Computed values

SnTe3 [P4/mmm], (114) surface
functional: r²SCAN+rVV10
work function: 4.70 eV

C2 Nb1 Ti2 (131) [C2/c, monoclinic]
functional: r2SCAN meta-GGA
work function: 3.89 eV

Ca1 In1 Se2 (100) [Fd-3m, cubic]
functional: r²SCAN+rVV10
work function: 3.97 eV

ordered ScSe0.5S0.5 (10-12) [P6_3/mmc, hexagonal]
functional: r2SCAN meta-GGA
work function: 3.03 eV

MgRhIn [Fdd2], (110) surface
functional: r2SCAN meta-GGA
work function: 4.22 eV

Al2 Ir1 Os1 (110) [Fm-3m, cubic]
functional: r2SCAN meta-GGA
work function: 4.98 eV

Pt3 Te2 (0001) [R-3m, rhombohedral]
functional: r²SCAN+D4
work function: 4.61 eV

SrRu2Rh2B4 [P-4], (100) surface
functional: r2SCAN meta-GGA
work function: 3.11 eV

Ga2 Ni1 (111) [Fm-3m, cubic], spin-paired calculation
functional: DFT (PBEsol)
work function: 4.32 eV

Ga1 Ho1 Pd1 (201) [Pnma, orthorhombic]
functional: r2SCAN meta-GGA
work function: 3.65 eV

Nb2BSe [P63/mmc], (0001) surface
functional: DFT (PBEsol)
work function: 4.94 eV

Os4 Sn1 Ta2 Zn1 (312) [P4/mmm, tetragonal]
functional: r2SCAN meta-GGA
work function: 4.46 eV

Sb1 Ta3 (221) [Pm-3n, cubic]
functional: r2SCAN meta-GGA
work function: 3.88 eV

Ga3 Pt5 (100) [Cmmm, orthorhombic]
functional: r2SCAN meta-GGA
work function: 4.54 eV

Al1 Os2 Ti1 (10-10) [P6_3/mmc, hexagonal]
functional: r2SCAN meta-GGA
work function: 4.35 eV

Ga1 Li2 Zn1 (110) [F-43m, cubic]
functional: r2SCAN meta-GGA
work function: 3.97 eV

Nb2TcSe [P4/nmm], (001) surface
functional: r2SCAN meta-GGA
work function: 4.09 eV

Co2P [Pnma], (001) surface
functional: r2SCAN meta-GGA
work function: 4.74 eV

Co2NiPt [Cmcm], (010) surface
functional: r2SCAN meta-GGA
work function: 4.98 eV

V3C2H (01-15) [R-3m, rhombohedral]
functional: DFT (PBEsol)
work function: 4.27 eV

ordered ScCd0.5Zn0.5 (110) [Fm-3m, cubic]
functional: r2SCAN meta-GGA
work function: 3.95 eV

Ga3 Li1 Rh2 (0001) [P-3m1, trigonal]
functional: DFT (PBEsol)
work function: 3.48 eV

As2 Ga1 Ge1 Li1 Si4 (11-20) [P3m1, trigonal]
functional: r²SCAN+rVV10
work function: 4.88 eV

Ca1 Rh1 Sn2 (041) [Cmcm, orthorhombic]
functional: r2SCAN meta-GGA
work function: 3.68 eV